{"compound": "Ge2SeTe", "system": "nanosheet, biaxially strained in plane by +1.5%", "method": "r2SCAN+rVV10", "electron effective mass m* [mₑ]": 0.20}
{"compound": "SnGe4STe4", "space_group": "R3m", "system": "[11-20] axis strained uniaxially by +1.5%", "method": "MS2", "electron effective mass m* [mₑ]": 0.25}
{"compound": "CdS", "space_group": "P3m1", "method": "DFT-PBEsol", "electron effective mass m* [mₑ]": 0.12, "experiment": "CdS (P63mc): electron mass 0.2 m_e (at Γ)"}
{"compound": "CdZn5O6", "space_group": "P3m1", "system": "-0.5% isotropic strain within the (0001) plane", "method": "DFT-PBE", "remark": "doubtful: the gap is so narrow that the bands may be inverted", "electron effective mass m* [mₑ]": 0.08}
{"compound": "CsLi3S2", "space_group": "P-3m1", "method": "DFT (r2SCAN)", "electron effective mass m* [mₑ]": 0.44}
{"compound": "Ge2SSe", "space_group": "Pmn2_1", "system": "-1.5% isotropic strain within the (010) plane", "method": "DFT (LDA)", "electron effective mass m* [mₑ]": 0.28}
{"compound": "CdBe4S3Se2", "space_group": "R3m", "method": "DFT-PBEsol", "electron effective mass m* [mₑ]": 0.45}
{"compound": "Al4P2AsSb", "space_group": "R3m", "method": "PBEsol+D3", "remark": "doubtful: the gap is so narrow that the bands may be inverted", "electron effective mass m* [mₑ]": 0.32}
{"compound": "ZrTiO4", "space_group": "Pc", "system": "on the lattice of HfZrO4", "method": "DFT-PBE", "remark": "doubtful", "electron effective mass m* [mₑ]": 1.82}
{"compound": "ScGaAl2O6", "space_group": "Cm", "method": "rSCAN", "electron effective mass m* [mₑ]": 0.42}
{"compound": "PtPdF8", "space_group": "C2", "system": "under uniaxial strain of +1% in the [100] direction, other dimensions fixed", "method": "DFT-PBEsol", "remark": "doubtful: the k-points may have missed a band edge, or a crossing of bands", "electron effective mass m* [mₑ]": 3.40}
{"compound": "SnGeSi10", "space_group": "Cm", "method": "DFT-PBE", "remark": "doubtful", "electron effective mass m* [mₑ]": 0.31}
{"compound": "NaHZnSiO4", "space_group": "P2_12_12_1", "system": "+1.5% isotropic strain within the (100) plane", "method": "DFT-PBEsol", "electron effective mass m* [mₑ]": 0.44}
{"compound": "Sn3SiC4", "space_group": "P-43m", "system": "+0.8% isotropic strain within the (001) plane", "method": "PBE+D3", "electron effective mass m* [mₑ]": 0.47}
{"compound": "Y2HfZrO7", "space_group": "Cm", "system": "on the lattice of Y2HfTiO7", "method": "DFT (r2SCAN)", "remark": "doubtful", "electron effective mass m* [mₑ]": 1.89}
{"compound": "Li2TaAsO6", "space_group": "R-3", "method": "DFT-PBE", "electron effective mass m* [mₑ]": 0.66}
{"compound": "matlockite-type SrFCl", "space_group": "P4/nmm", "system": "-1.2% biaxial strain in the (001) plane", "method": "DFT-PBE", "electron effective mass m* [mₑ]": 0.46}
{"compound": "Ge2N2O", "space_group": "Cmc2_1", "system": "+2% (100) biaxial strain, out-of-plane dimension fixed", "method": "DFT-PBE", "electron effective mass m* [mₑ]": 0.30}
{"compound": "InGaN2", "space_group": "Cm", "system": "under uniaxial strain of +3% in the [100] direction, other dimensions fixed", "method": "RPBE", "remark": "doubtful: the gap is so narrow that the bands may be inverted", "electron effective mass m* [mₑ]": 0.04}
{"compound": "Ga5P2As2Sb", "space_group": "I-4m2", "system": "+2.4% isotropic strain within the (001) plane", "method": "DFT-PBEsol", "electron effective mass m* [mₑ]": 0.03}
{"compound": "SnHfO3", "space_group": "R-3", "system": "-4.5% (0001) biaxial strain, out-of-plane dimension fixed", "method": "optB88-vdW", "electron effective mass m* [mₑ]": 0.95}
{"compound": "HfZrS4", "space_group": "P2/m", "system": "-2% isotropic strain within the (100) plane", "method": "DFT-PBEsol", "remark": "doubtful", "electron effective mass m* [mₑ]": 0.42}
{"compound": "Sn3HfZr2O9", "space_group": "Cmmm", "method": "DFT-PBE", "electron effective mass m* [mₑ]": 0.35}
{"compound": "Cs2PtC2", "space_group": "P-3m1", "system": "[0001] axis strained uniaxially by +1.5%", "method": "DFT-PBEsol", "electron effective mass m* [mₑ]": 0.35}